Crystal  Space group  Case  Functional  Remark  Result
hexagonal-diamond germanium  P6_3/mmc  (0001)-oriented surface, 16.5 Å film, hydrogen-capped  DFT-r2SCAN  -  ionization potential 4.3 eV
orthorhombic Ti2N2O  Cmc2_1  -  DFT-PBEsol  -  mean electron mass 0.91 electron masses
Zr2GeSiO8  I-4  neutral Zr vacancy (site 1 of 2), 24-atom cell  DFT-PBE  -  mean outward shift of the defect site's first shell of neighbours 0.145 Å; largest shift of a host atom 0.286 Å
cubic indium nitride  -  (110)-oriented surface, 8.8 Å film  DFT-HSE06  -  ionization potential 5.8 eV
HfTiO4  Pmn21  (100) surface, 5.8 Å film  PBEsol+U  doubtful: it includes the strain energy of another functional's geometry  surface energy 0.5 J/m²
FeB-type hafnium monosilicide  -  (100)-oriented surface, 13.8 Å film  RPBE  -  density of states within about 0.2 eV of the Fermi level 0.433 states/eV per atom
PbF2  Fm-3m  O substituting for F, 1 in 16  DFT-PBE  -  net spin moment of the cell 0.999 μB; largest spin moment on one atom 0.289 μB
triclinic Al2Ga3InP2As4  P1  neutral V_Al (site 3 of 4), 24-atom cell  DFT-PBEsol  -  theoretical widest gap near the Fermi level 0.883 eV; theoretical gap between filled and empty levels 0.000 eV
SiPb  P63mc  (10-10) surface, 11.5 Å film  DFT-PBE  -  work function 4.5 eV
TiVO4  Cmmm  (100) surface, 12.9 Å film  DFT-PBE  doubtful: it includes the strain energy of another functional's geometry  surface energy 0.2 J/m²
orthorhombic PtIrGe2  Pmn2_1  -  DFT-PBEsol  -  density of states within about 0.4 eV of the Fermi level 0.186 states/eV per atom
WMoS4  C2/m  sheet, 1 layer  TPSS  doubtful: it includes the strain energy of another functional's geometry  energy of formation -0.8 eV per atom